| Formula | System | Functional | q$_{B}$(reacting Ru, TS) from Bader charge analysis [e] | q$_{B}$(reacting Hf, TS) from Bader charge analysis [e] |
|---|---|---|---|---|
| bare Ru(0001) | reaction [C4H7O]* + Hf(OtBu)4 → OtBu* + [C4H7O]Hf(OtBu)3* (Hf(OtBu)4 = tetrakis(tert-butoxo)hafnium) at a full inhibitor layer of butanal (bound by butanal → C4H7O* + ½ H2; 3.8 per nm²), less one molecule per cell,, 1.57 nm² cell | r2SCAN+rVV10 | 0.14 | 2.65 |